Computed values

Within DFT-r2SCAN, Ag2Sn2Sr [I4/mmm, no. 139] is found to have a D_calc of 6.98 g cm⁻³, an E_compound − E_competing phases of -11 meV per atom, a cohesive energy of 3.17 eV atom⁻¹ and a DOS(E_F) of 0.31 per eV per atom.
Within DFT-r2SCAN, PbPdTi(001) surface [P-4, no. 81] (remark: may be polar) is found to have a specific surface energy of 1.36 J m-2.
Cs6Cu2SeSi2Te7 [Pm, no. 6] was studied in DFT-r2SCAN, where its average volume per atom equals 41.6 Å³/atom.
Within Boltzmann equation in PET-MAD, on a structure that the potential relaxed and DFT didn't, Al9Ga3O17 [Cm, no. 8] (temperature: 300) is found to have a mean LTC at 300 K (phonon Boltzmann equation, machine-learned force field) of 3.58 W m⁻¹ K⁻¹, a lattice thermal conductivity along the most conductive direction at 300 K from the Boltzmann transport equation with a machine-learned potential of 4.85 W m⁻¹ K⁻¹, a smallest principal value of the MLIP-based BTE lattice thermal conductivity tensor at 300 K of 1.51 W m⁻¹ K⁻¹, a ratio of κ_L along the most conductive direction to that along the least conductive at 300 K (Boltzmann transport, ML interatomic potential) of 3.22, a κ_L,avg (300 K, isotopically pure, BTE, MLIP) of 3.59 W m⁻¹ K⁻¹ and a mode-averaged relative phonon linewidth ⟨Γ/ω⟩ (MLFF + BTE, 300 K) of 2.32 %.
Al3S4 [Fd-3m] was studied in DFT-r2SCAN, where its net magnetic moment μ equals 0.00 μB per atom.
O9Ta2V4 [P-3c1, no. 165] was studied in r²SCAN+U, where its shear modulus G equals 69 GPa and its Young's modulus (Y) equals 184 GPa.
Ca2Y3Se4I2 [P-3m1] was studied in r²SCAN+rVV10, where its E_f equals -2.02 eV atom⁻¹.
Within r²SCANh, In2NiO4 [P4122, no. 91] is found to have a calculated E_g of 1.74 eV.